trigonal Al1 As1 In1 P1 (11-20) (space group P3m1, No. 156), t_film = 6.1 Å by PET-OMat-S (machine-learned potential) => surface energy γ 0.59 J/m^2
BiTeCl (space group P63mc), sheet, 1 layer by HSEsol (remark: doubtful) => CBM depth below vacuum 4.96 eV
TiNb2Co4Al5 (space group Pm) by PBEsol => average nearest-neighbor distance around Ti (CN = 12) 2.671 Å, average nearest-neighbor distance around Nb (CN = 12) 2.686 Å
monoclinic C6 Nb1 Ta2 Ti3 (100) (space group C2/m, No. 12), t_film = 9.3 Å by PBEsol (remark: doubtful: it includes the strain energy of another functional's geometry) => surface energy γ 3.85 J/m^2
2H-TaS2 (space group P63/mmc) by LDA => electronic density of states near the Fermi level (within about 0.2 eV) 0.755 states/eV per atom
Ge2Si9C (space group P3m1), In substituting for Ge (next to 3 C and 1 Si), 1 in 6 by vdW-DF (remark: doubtful: the average over energy may be far from the value at the Fermi level itself, and can even change the other way) => electronic density of states near the Fermi level (within about 0.4 eV) 0.086 states/eV per atom
rhombohedral ordered Cs0.25K0.75Cl (space group R-3m, No. 166) by PET-OMat-S (machine-learned potential) => incompressibility 15 GPa
titania-II (010), t_film = 10.9 Å by LDA => CBM depth below vacuum 4.82 eV [expt.: TiO2 (rutile, P42/mnm): electron affinity = 4 eV (single crystal, vacuum-reduced n-type, derived using Au work function 4.9 eV, Au Schottky barrier height)]
orthorhombic Ge1 S1 Sn1 Te1 (space group Amm2, No. 38), freestanding sheet, 2-layer slab by rev-vdW-DF2 => average distance from each atom to its closest neighbor 2.658 Å, out-of-plane distance between the outermost atoms 8.912 Å, average spacing between neighboring layers 5.950 Å
Cs3KLi2La2Cl12 (space group P-4m2) by PET-OMat-S (machine-learned potential) => maximum zone-centre phonon frequency ω_max of the modelled cell 267.4 1/cm, mixing enthalpy with respect to Fm-3m Cs2LiLaCl6 and Fm-3m K2LiLaCl6 0.480 meV/atom
hexagonal Au1 Y1 Zn4 (11-20) (space group P6/mmm, No. 191), t_film = 4.4 Å by PBE => vacuum work function 4.14 eV
gamma-lithium aluminum oxide (001), t_film = 7.8 Å by LDA (remark: doubtful: it includes the strain energy of another functional's geometry) => surface energy γ 1.85 J/m^2